With r2SCAN, we obtain for B₂GaInP₄ (space group C2) (Amm2 order) a cell volume per atom of 17 Å³/atom.